amorphous InGaZnO4 (cooled at 3 K/ps), In atom (with a share of the trapped electrons; neighbours O at 2.13, 2.20, 2.23, 2.35 and 2.46 Å; nearest metal Ga at 2.72 Å; 3.21 Å from the defect) at interstitial H (charge -1; as a hydroxyl; nearest metals Ga at 2.6 Å, Ga at 2.6 Å, Zn at 3.1 Å, Zn at 3.1 Å and Zn at 3.2 Å)
functional: r²SCAN
remark: a learned potential made the glass; metals trap two of the electrons, and in HSE06 such forms are almost never as stable as charge +1; includes a lasting rearrangement of the glass
gain of s electrons in the atom's sphere (relative to the same atom without the defect): 0.10